DFT results

PtInF6 (C2/m) by r²SCAN+rVV10 => energy of formation -1.94 eV per atom
hexagonal ZnTiO3 by HSE06 => calculated band gap 4.76 eV [lab value: band gap 3.1 eV]